Simulation summary

HgCdBr4 (P-4m2) | r2SCAN+rVV10 | mean net atomic charge of Hg from Bader analysis 0.70 e | mean net atomic charge of Cd from Bader analysis 1.02 e | mean net atomic charge of Br from Bader analysis -0.43 e